1. UWC2 (Pnma), (100) surface, 11.2 Å film: PET-OMat-S (machine-learned potential) surface energy 2.93 J/m^2
2. Pd2NiGe4 (R-3m), (11-20) surface, 7.7 Å film: PET-OMat-S (machine-learned potential) surface energy 0.81 J/m^2
3. GaAl2As3 (Pmn2_1), (010) surface plane, 12.1 Å film: SevenNet-0 (machine-learned potential) surface energy 0.60 J/m^2
4. In2Ga2P3As (P3m1), (11-20) surface plane, 4.0 Å film: HISS (remark: doubtful: it includes the strain energy of another functional's geometry) surface energy 0.51 J/m^2
5. CaPuO4 (R-3m), (11-20) surface plane, 7.7 Å film: PBEsol surface energy 0.88 J/m^2
6. Rh2In2Sn (P4/mbm), (101) surface plane, 11.4 Å film: r²SCAN+SOC (remark: doubtful: it includes the strain energy of another functional's geometry) surface energy 1.11 J/m^2
7. Cs2CuMnCl6 (I4/mmm), (100) surface, 14.4 Å film: PBEsol surface energy 0.12 J/m^2
8. RuRh5Al6 (Immm), (001) surface plane, 6.3 Å film: optB88-vdW (remark: doubtful: it includes the strain energy of another functional's geometry) surface energy 2.18 J/m^2
9. Sb5Se5S2 (C2/m), (100) surface, 19.7 Å film: LDA (remark: doubtful: it includes the strain energy of another functional's geometry) surface energy 0.42 J/m^2
10. TaW3 (Immm), (010) surface plane, 9.0 Å film: optB86b-vdW (remark: doubtful: it includes the strain energy of another functional's geometry) surface energy 3.47 J/m^2
11. LiLuTe2 (R-3m), (11-20) surface plane, 6.3 Å film: r²SCAN+SOC (remark: doubtful: it includes the strain energy of another functional's geometry) surface energy 0.74 J/m^2
12. Rh2Al3 (P-3m1), (10-10) surface plane, 10.8 Å film: HSE06 (remark: doubtful: it includes the strain energy of another functional's geometry) surface energy 2.01 J/m^2
13. YSc2S3 (P-3m1), (11-20) surface, 5.6 Å film: PBEsol surface energy 1.13 J/m^2
14. ScRuNiSi2 (I-4m2), (100) surface plane, 5.8 Å film: PBEsol surface energy 2.31 J/m^2
15. LaFe2PN (Cmcm), (100) surface, 5.6 Å film: SOGGA (remark: doubtful: it includes the strain energy of another functional's geometry) surface energy 2.10 J/m^2
16. BaPdIn (P2_13), (110) surface plane, 10.1 Å film: PET-OMat-S (machine-learned potential) surface energy 0.44 J/m^2
17. Nb4VGa3 (I4/mcm), (100) surface, 10.1 Å film: PBEsol surface energy 2.73 J/m^2
18. Rh5Ge3 (Pbam), (100) surface plane, 13.5 Å film: optPBE-vdW (remark: doubtful: it includes the strain energy of another functional's geometry) surface energy 1.53 J/m^2
19. SrTaIr (P4/nmm), (100) surface plane, 9.0 Å film: PBEsol surface energy 1.51 J/m^2
20. RhIn4 (P4/mmm), (001) surface plane, 6.0 Å film: LDA (remark: doubtful: it includes the strain energy of another functional's geometry) surface energy 0.79 J/m^2
21. Ni3GeSi (P-6m2), (11-20) surface plane, 11.4 Å film: r²SCAN+rVV10 surface energy 1.98 J/m^2
22. KIrS2 (P-3m1), (11-20) surface plane, 11.0 Å film: PBEsol surface energy 0.95 J/m^2
23. Hf2Nb2CN3 (P2/m), (110) surface plane, 13.3 Å film: HISS (remark: doubtful: it includes the strain energy of another functional's geometry) surface energy 2.16 J/m^2
24. Fr2Pd3Te4 (Fmmm), (110) surface, 11.9 Å film: HSE06 (remark: doubtful: it includes the strain energy of another functional's geometry) surface energy 0.50 J/m^2